[HISS] 3C-GaP, Tc on Ga's site, net spin 1 μB at charge +1 and 0 μB at charge 0 (remark: such values missed their lab check): PL FWHM (0 K, electron capture, initial charge +1) = 0.13 eV, photoluminescence linewidth at 0 K for recombination of a valence-band hole with the defect in charge state 0 = 0.13 eV
[HSE06] monoclinic ZrO₂ (P2₁/c, monoclinic), point defect Mo_{Zr}, μ_tot(q = +2) = 0 μB, μ_tot(q = +1) = 1 μB (remark: such values missed their lab check): PL FWHM (0 K, electron capture, initial charge +2) = 0.57 eV
[DD-r2SCAN] alpha-quartz SiO₂, point defect Os_{Si}, total spin moment of 0 μB in the 0 charge state and 1 μB in the -1 charge state, with a metastable structure in the -1 charge state (remark: the spin is unsure; a lower electronic state was found; such values missed their lab check): PL FWHM (0 K, electron capture, initial charge 0) = 0.55 eV, photoluminescence linewidth at 0 K for recombination of a valence-band hole with the defect in charge state -1 = 0.63 eV
[HSE06] Si, Hᵢ–Ag_{Si} complex, μ_tot(q = 0) = 2 μB, μ_tot(q = -1) = 1 μB (remark: the spin is unsure; such values missed their lab check): PL FWHM (0 K, electron capture, initial charge 0) = 0.08 eV, photoluminescence linewidth at 0 K for recombination of a valence-band hole with the defect in charge state -1 = 0.10 eV
[HSE06] 4H-SiC (P63mc), P on Si's site next to interstitial H, on the hexagonal site of Si, net spin 1 μB at charge +1 and 0 μB at charge 0, in a metastable form at charge 0 (remark: one charge is never the lowest (negative U); such values missed their lab check): PL FWHM (0 K, electron capture, initial charge +1) = 0.40 eV, photoluminescence linewidth at 0 K for recombination of a valence-band hole with the defect in charge state 0 = 0.45 eV
[DD-r2SCAN] diamond-cubic Ge (Fd-3m), Cr on Ge's site, net spin 2 μB at charge 0 and 3 μB at charge -1 (remark: may be a broken-symmetry spin state; such values missed their lab check): photoluminescence linewidth at 0 K for recombination of a valence-band hole with the defect in charge state -1 = 0.08 eV
[DD-r2SCAN] β-Si₃N₄ (P6₃/m, hexagonal), point defect Rhᵢ, μ_tot(q = -2) = 1 μB, μ_tot(q = -3) = 0 μB (remark: one charge is never the lowest (negative U); the same atoms are lower as another defect; such values missed their lab check): photoluminescence linewidth at 0 K for recombination of a valence-band hole with the defect in charge state -3 = 0.54 eV
[DD-r2SCAN] monoclinic Ga₂O₃, point defect C_{O}, O site with 3 Ga ligands, mean bond length 1.91 Å, net spin moment 0 μB when the charge is +2 and 1 μB when it is +1, metastable geometry at charge +1 (remark: one charge is never the lowest (negative U); such values missed their lab check): PL FWHM (0 K, electron capture, initial charge +2) = 0.56 eV
[DD-r2SCAN] monoclinic Hf1 O4 Zr1 (Pc, monoclinic), point defect Co_{Hf}, μ_tot(q = 0) = 5 μB, μ_tot(q = -1) = 4 μB (remark: the same atoms are lower as another defect; such values missed their lab check): PL FWHM (0 K, electron capture, initial charge 0) = 0.53 eV
[HSE06] rutile TiO2 (P42/mnm), Ag on Ti's site, net spin 0 μB at charge +1 and 1 μB at charge 0 (remark: the same atoms are lower as another defect; depends on the cell's size; such values missed their lab check): PL FWHM (0 K, electron capture, initial charge +1) = 0.51 eV
[HISS] hexagonal La₂O₃ (P3̄m1, trigonal), point defect Mn_{La}, μ_tot(q = +3) = 1 μB, μ_tot(q = +2) = 2 μB (remark: the spin is unsure; may be a broken-symmetry spin state; such values missed their lab check): PL FWHM (0 K, electron capture, initial charge +3) = 0.48 eV
[HSE06] Ga1 N1, point defect Nᵢ, μ_tot(q = +1) = 2 μB, μ_tot(q = 0) = 1 μB (remark: such values missed their lab check): photoluminescence linewidth at 0 K for recombination of a valence-band hole with the defect in charge state 0 = 0.49 eV